DFT results

When SnTiZrPb3O9 (Pm) is calculated with DFT-r2SCAN, the mixing energy relative to Pb3ZrTi2O9 and Pb3ZrSn2O9 in the Pm structure is -0.125 meV atom⁻¹.